The (010) surface of AgPSe [Pnma] was studied in r2SCAN, where its γ<sub>surf</sub> equals 0.28 J m-2.
The (310) surface of Ba2Sc2O5 [Cmmm] was studied in r2SCAN, where its γ<sub>surf</sub> equals 0.86 J m-2.
the (0 0 1) Li<sub>4</sub>MgGa<sub>2</sub>SnO<sub>8</sub> surface [P4<sub>3</sub>] was studied in r2SCAN, where its γ<sub>surf</sub> equals 0.91 J m-2.
Within r2SCAN, the (2 1 1) Fe<sub>5</sub>SiB<sub>2</sub> surface [I4/mcm] is found to have a γ<sub>surf</sub> of 2.46 J m-2.
the (1 1 2) Cu<sub>3</sub>PTe<sub>4</sub> surface [I-42m] was studied in r²SCAN+rVV10, where its γ<sub>surf</sub> equals 0.47 J m-2.
Within r2SCAN, the (0 1 0) NaTlCu<sub>12</sub>Al<sub>16</sub>Th<sub>2</sub>O<sub>48</sub> surface [Cmmm] is found to have a γ<sub>surf</sub> of 2.17 J m-2.
the (0001) BN surface [P-62c] was studied in r²SCAN+D4, where its γ<sub>surf</sub> equals 0.16 J m-2.
Within r2SCAN, the (11-1) surface of PbIn16Se7S16 [C2] (remark: perhaps lowered by a distortion) is found to have a γ<sub>surf</sub> of 0.36 J m-2.
Within r²SCAN+rVV10, the (1 1 0) La<sub>3</sub>CBi surface [Pm-3m] is found to have a γ<sub>surf</sub> of 0.88 J m-2.
Within r²SCAN+rVV10, the (01-18) KNa<sub>3</sub>Li<sub>2</sub>Sb<sub>2</sub> surface [R-3m] is found to have a γ<sub>surf</sub> of 0.48 J m-2.
the (1 0 1) ScSF surface [P4<sub>2</sub>/mmc] was studied in r2SCAN (remark: may be polar), where its γ<sub>surf</sub> equals 1.01 J m-2.
The (001) surface of HfTaSe4 [P2/m] was studied in r²SCAN+rVV10, where its γ<sub>surf</sub> equals 0.18 J m-2.